- molybdenum disilicide (space group I4/mmm), C11b, tension ∥ [001] plus a constant hydrostatic stress σ_h = 2 GPa (tensile), other σ_ij relaxed, σ and ε referenced to the state under σ_h alone: DFT (r2SCAN) (remark: not checked against measurements; approximate; only a few wavevectors were tested) true stress at the onset of the first instability (soft phonon mode) 30.5 GPa, tensile engineering strain at first instability 9.8 %
- solid Ir(C6H8)(C5H4Me) (C6H8 has SMILES C1=CCCC=C1), P21/c molecular crystal with 4 formula units in the primitive unit cell: rev-vdW-DF2 (remark: this method missed its lab check on differences between like compounds; probably too high, as the crystal has no thermal expansion or disorder) ΔS_subl (T = 298 K, P = 1 bar) 221 J/(mol K)
- C6H6* dissociation to cyclo[CCHCHCHCHCH]* and H* over Mo(111): harmonic transition-state theory on RPBE//rev-vdW-DF2 log10 k_f(200 °C) in s⁻¹ 3.7, log10 k_f(300 °C) in s⁻¹ 5.5, log10 k_f(400 °C) in s⁻¹ 6.7, base-10 logarithm of the per-site reverse rate constant in s⁻¹ at 300 °C and unit coverages 5.8, log₁₀ of the surface reaction probability per collision from the gas phase at 300 °C -6.9
- α-cristobalite SiO2(101) with 4.9 single silanols per nm², etch step (*O)3SiH + H2O(g) → (*O)2SiH(OH) + *OH (H2O breaking the Si-O back bond), 1.63 nm² cell: ωB97M-V//r2SCAN+rVV10 (remark: r2SCAN+rVV10 missed its lab check on barriers) intrinsic barrier from the adsorbed state 1.91 eV, relative energy of the transition state, with the separated reactants as zero 1.29 eV, activation barrier in the reverse direction 0.87 eV
- indium cluster (n = 5) on a bare TiN(100) substrate, no reaction with the surface: DFT-PBEsol (remark: the same calculation in r2SCAN+rVV10 missed its lab check; a larger cell may hold a lower, longer shape) energy of the heaped or upright form less the flat-lying form 0.23 eV
- gaseous GeH3(NH2): PBE0-D3(BJ) dipole moment μ 1.08 D, ε_HOMO -7.36 eV, calculated HOMO/LUMO gap, ΔE_H-L 6.99 eV, ZPE correction to the electronic energy 128.3 kJ/mol, absolute entropy at 298 K (standard state) 275 J/(mol K), harmonic wavenumber of the strongest infrared band 2164 1/cm
- S substituting for Si at the Σ5 (310)[001] symmetric tilt grain boundary in fluorite CoSi2, number of solute atoms per unit GB area = 1.12 nm⁻²: RPBE (remark: not checked against measurements; a lower structure may exist) E_seg at the most stable site vs. the same site type in bulk CoSi2 (negative if bound) -1.25 eV
- a-HfO2 (6.7 OH/nm²), reaction O-H* + Ru(EtCp)2 → O-Ru(EtCp)* + EtCpH (Ru(EtCp)2 = bis(ethylcyclopentadienyl)ruthenium) at a full inhibitor layer of trimethoxy(propyl)silane (bound by Si(nPr)(OMe)3 + H* → SiC5H13O2* + CH4O; 2.5 per nm²), 1.19 nm² supercell, gas pressure 10 Pa: transition-state theory on ωB97M-V//r2SCAN+rVV10 (remark: not checked against measurements; from a constrained structure, not a true saddle; one patch of a glass that a learned potential made; with estimated vibrations) Arrhenius activation energy of the reaction from the adsorbed state at 250 °C 4.73 eV, log10 of the rate constant from the adsorbed state in s⁻¹ at 250 °C -33.1, log10 of the reaction probability per surface collision at 250 °C -43.9
- Cl at the coincidence interface of Mo(110) with Si-terminated 3C-SiC(111), one solute atom per 0.84 nm², matched at 6:5 surface cells, rotated by 19.5°, SiC strained by 2.3% and 0.2%: DFT (r2SCAN) (remark: this method missed its lab check; an idealized interface, with no sites tried inside the SiC) Rice-Wang change in work of separation per solute atom, solute on the Mo fracture surface (negative if embrittling) -3.91 eV, change in the Griffith work of interfacial separation due to the solute (solute on the Mo fracture surface) -0.74 J m-2
- silicon, Cd_i, charge +1, spin 1/2, about Td symmetry, nucleus: Si with 4 Si at 2.35 to 2.36 Å, 4.55 Å from the atom with the most spin, mean of 12 alike: DD-PBE0 on HSE06 geometries (remark: this charge is never the stable one; probably depends on the cell's size) atomic spin population (Voronoi partitioning) 0.010 electrons
- gaseous PMe2(iPr), name: isopropyldimethylphosphine: ωB97X-D3(BJ) minimum center–ligand bond length r(P–C) 1.840 Å, longest P(center)–C(ligand) distance 1.855 Å, minimum C-P-C angle 99 °, maximum bond angle θ(C-P-C) 100 °
- amorphous In-Ga-Zn oxide (In:Ga:Zn = 3:1:2), O atom (bonded to 3 In; 3.27 Å from the defect) at an O vacancy holding two H (charge 0; as two H on metals; the missing O was bonded to 4 In; nearest metals In at 1.9 Å, In at 2.2 Å, In at 2.4 Å, In at 2.4 Å and Ga at 3.4 Å): DFT (r2SCAN) (remark: such values missed their lab check; a learned potential made the glass) electric quadrupole coupling constant C_Q of the O-17 nucleus 5.89 MHz, quadrupole asymmetry parameter η 0.39
- thermal ALD of Ir on Ir(211) from Ir(cod)Cp, then NH3, doses: 10 Pa for 2 s then 100 Pa for 10 s, with 5 s purges, cod: 1,5-cyclooctadiene: a mean-field microkinetic model on optB88-vdW//rev-vdW-DF2 (worse than guessing on published processes) (remark: this model missed its lab check; every site acts as a step edge in the model; the model has no sink for the precursor's carbon, so any that stays limits growth) lower bound of the atomic layer deposition temperature window, scanned over 50–400 °C 325 °C
- the gas-phase reaction ReO3H → ReO3 + H: a collision-limit estimate on ωB97M(2)//PBE0-D3(BJ) (remark: not checked against measurements) maximum possible log10 k∞ at 200 °C, k∞ in s⁻¹ -20.8, maximum possible log10 k∞ at 300 °C, k∞ in s⁻¹ -14.2, maximum possible log10 k∞ at 400 °C, k∞ in s⁻¹ -9.6
- polar orthorhombic (Pca21) ZrO2 with Al on 6.25% of the cation sites and compensating vacancies on 1.56% of the O sites, (001) film at 0% biaxial strain, one quasi-random Zr30Al2O63 cell: r2SCAN+rVV10 mean Z* of Al 3.37 e, mean Z* of Zr 5.33 e, mean Z* of O -2.64 e
- isolated system of one neutral aluminum atom and one neutral cesium atom, lowest-energy state found, with respect to the isolated atoms: scalar-relativistic PBE0 (remark: not checked against measurements) interatomic potential at 1.2 Å 70.91 eV, interatomic potential at 1.3 Å 51.05 eV, interatomic potential at 1.4 Å 36.54 eV, interatomic potential at 1.5 Å 26.02 eV, interatomic potential at 1.6 Å 18.48 eV, interatomic potential at 1.8 Å 9.293 eV